HSE06+D3 predicts that TlInCl4Br2 in P1 has an average nearest-neighbor distance around In (CN = 6) of 2.584 Å.